According to r2SCAN+rVV10//rev-vdW-DF2, the dissociation of adsorbed CH$_{3}$CH$_{2}$CH$_{2}$C into adsorbed CH$_{3}$CH$_{2}$CHC and H on the Co/Si-terminated CoSi$_{2}$(110) surface (remark: the same calculation in rev-vdW-DF2 missed its lab check) has a forward barrier E$_{a}$,fwd, referenced to the adsorbed reactant of 0.86 eV. At the rev-vdW-DF2 level, the reaction Ru(Me-amd)(CO)2* → Ru(Me-amd)(CO)* + CO* on Al/Ru-terminated RuAl(110) (Me-amd: N,N'-dimethylacetamidinate) (remark: this method missed its lab check; an earlier saddle may be higher) shows a forward barrier E$_{a}$,fwd, referenced to the adsorbed reactant of 0.33 eV.